Formula & System & Functional & Remark & Result \\
\hline
bare Ni(111) & surface Ni atom (bonded to 9 Ni, and to O and C of the adsorbate; 0.1 Å above the adsorbate-free surface's top heavy atom; one of 2 alike) beside reacted Mo(CO)6 (split into C5MoO5 (on Ni) and CO (on Ni)), coverage 1.20 per nm² & r2SCAN ΔSCF on r2SCAN+rVV10 geometries & its lab check passed, but had no case like this; other products may be lower; about the mean of a spin-split line & binding energy offset of the nickel 2p3/2 photoemission peak from the substrate's own peak -0.21 eV; initial-state component of the Ni 2p3/2 binding energy shift with respect to the substrate line -0.18 eV; final-state (screening) contribution to the Ni 2p3/2 binding energy shift from the substrate line -0.03 eV \\
bare Pt(111) & Ni atom (in C3NiO3; bonded to 3 C, and to 3 Pt of the surface) of the adsorbed product of the step Ni(CO)4 → Ni(CO)3* + CO*, coverage 0.94 per nm² & r2SCAN ΔSCF on r2SCAN+rVV10 geometries & not checked against measurements; the program warned about the relaxation's electronic state; the product may have lower forms; less sure for a transition metal in a compound & Ni 2p3/2 BE shift from Ni with 4 bonded C neighbors in Ni(CO)$_{4}$ vapor (WF of the adsorbate-free surface added) -2.77 eV; initial-state Ni 2p3/2 binding energy shift (vs. Ni bound to 4 C in gaseous Ni(CO)$_{4}$, work function of the adsorbate-free surface added) -0.25 eV; final-state (FS) term of the Ni 2p3/2 CLS (ref. Ni bound to 4 C in Ni(CO)$_{4}$ gas, adsorbate-free surface WF added) -2.52 eV \\
bare NiSi(010), in the setting Pnma, whose b is the shortest axis & surface Ni atom (bonded to 4 Si, and to Cl of the adsorbate; 0.2 Å above the adsorbate-free surface's top heavy atom) beside intact adsorbed GaCl3, coverage 0.89 per nm² & PBEsol ΔSCF on r2SCAN+rVV10 geometries & its lab check passed, but had no case like this; the thin slab distorts; the surface is metastable, as it has a lower form; partly dissociated, with a bond stretched by over 18%; at best metastable, as a reacted form is lower & binding energy offset of the nickel 2p3/2 photoemission peak from the substrate's own peak -0.79 eV \\
hydroxylated α-Al$_{2}$O$_{3}$(0001) slab carrying 15.3 bridging OH groups per square nanometer of surface & Ni atom (in C3NiO3; bonded to 3 C, and to O of the surface) of the adsorbed product of the step Ni(CO)4 → Ni(CO)3* + CO, adsorbed at an areal density of 0.73/nm² & PBEsol ΔSCF on r2SCAN+rVV10 geometries & not checked against measurements; the product may have lower forms; less sure for a transition metal in a compound & Ni 2p3/2 CLS relative to Ni coordinated to 4 C in an isolated Ni(CO)$_{4}$ molecule -2.55 eV \\
adsorbate-free Mo (110) facet & Ni atom (bonded to 3 C, and to 4 Mo of the surface) of intact adsorbed NiCp2, adsorbed at an areal density of 0.89/nm² & r2SCAN ΔSCF on r2SCAN+rVV10 geometries & not checked against measurements; partly dissociated, with a bond stretched by over 18%; at best metastable, as a reacted form is lower; less sure for a transition metal in a compound & Ni 2p3/2 BE shift from Ni with 4 bonded C neighbors in Ni(CO)$_{4}$ vapor (WF of the adsorbate-free surface added) -4.42 eV; initial-state Ni 2p3/2 binding energy shift (vs. Ni bound to 4 C in gaseous Ni(CO)$_{4}$, work function of the adsorbate-free surface added) -1.68 eV; final-state (FS) term of the Ni 2p3/2 CLS (ref. Ni bound to 4 C in Ni(CO)$_{4}$ gas, adsorbate-free surface WF added) -2.74 eV \\